Calculated properties

RPBE//rev-vdW-DF2 run on BO/Rh(111) adsorption system (remark: the same calculation in rev-vdW-DF2 missed its lab check) finished: reaction energy to form it from the gases BH3, H2O and H2 = -1.71 eV